Simulation summary

| formula | symmetry | functional | energy difference between the n-type and p-type doping limits [eV] |
|---|---|---|---|
| Ga2GeTe | I-42d | derived from HSE06, and from the study of doping limits (r²SCAN+rVV10, against HSE06's band edges) | 0.90 |
| stannite Cu2MgSnS4 | - | derived from HSE06, and from the study of doping limits (r²SCAN+rVV10, against HSE06's band edges) | 0.66 |
| AgZnGaTe3 | Cm | derived from HSE06, and from the study of doping limits (r²SCAN, against HSE06's band edges) | 0.79 |
| CsPrO2 | P63/mmc | derived from HSE06, and from the study of doping limits (r²SCAN, against HSE06's band edges) | 3.06 |
| CuIn3P2Te2 | Fmm2 | derived from HSE06, and from the study of doping limits (r²SCAN, against HSE06's band edges) | 0.39 |
| SiP | P63/mmc | derived from HSE06, and from the study of doping limits (r²SCAN+rVV10, against HSE06's band edges) | 2.86 |
| BaZrO3 | P63/mmc | derived from HSE06, and from the study of doping limits (r²SCAN, against HSE06's band edges) | 3.50 |
| ZnBeTe2 | P-4m2 | derived from HSE06, and from the study of doping limits (r²SCAN, against HSE06's band edges) | 2.40 |
| Sr2ZnGe2O7 melilite | - | derived from HSE06, and from the study of doping limits (r²SCAN, against HSE06's band edges) | 2.92 |
| Ca2LaTaO6 | Pc | derived from HSE06, and from the study of doping limits (r²SCAN, against HSE06's band edges) | 2.18 |
| defect chalcopyrite HgAl2Te4 | - | derived from HSE06, and from the study of doping limits (r²SCAN+rVV10, against HSE06's band edges) | 1.24 |
| ordered Cd0.2Zn0.8Te0.8S0.2 | Imm2 | derived from HSE06, and from the study of doping limits (r²SCAN+rVV10, against HSE06's band edges) | 2.39 |
| spinel MgSc2Se4 | Fd-3m | derived from HSE06, and from the study of doping limits (r²SCAN, against HSE06's band edges) | 2.39 |
| orthorhombic MgSiN2 | - | derived from HSE06, and from the study of doping limits (r²SCAN, against HSE06's band edges) | 4.07 |
| ordered Hg0.5Zn0.5SiAs2 | I-4 | derived from HSE06, and from the study of doping limits (r²SCAN, against HSE06's band edges) | 1.05 |
| chalcopyrite AgGaSe2 | I-42d | derived from HSE06, and from the study of doping limits (r²SCAN, against HSE06's band edges) | 1.38 |
| rhombohedral Al4C3 | R-3m | derived from HSE06, and from the study of doping limits (r²SCAN, against HSE06's band edges) | 2.21 |
| Ag2ZnSnTeS3 | Cm | derived from HSE06, and from the study of doping limits (r²SCAN+rVV10, against HSE06's band edges) | 0.85 |
| Ag2ZnSnTe4 | I-4 | derived from HSE06, and from the study of doping limits (r²SCAN+rVV10, against HSE06's band edges) | 0.63 |
| rhombohedral Sb2Se3 | - | derived from HSE06, and from the study of doping limits (r²SCAN+rVV10, against HSE06's band edges) | 0.74 |
| Cu2BeGeTe4 | I-4 | derived from HSE06, and from the study of doping limits (r²SCAN, against HSE06's band edges) | 0.61 |
| InAsSe | Pnma | derived from HSE06, and from the study of doping limits (r²SCAN+rVV10, against HSE06's band edges) | 1.39 |
| ordered CuAlTe1.5Se0.5 | C2 | derived from HSE06, and from the study of doping limits (r²SCAN+rVV10, against HSE06's band edges) | 1.06 |
| SrNb2O4 | Pbcm | derived from HSE06, and from the study of doping limits (r²SCAN, against HSE06's band edges) | 3.38 |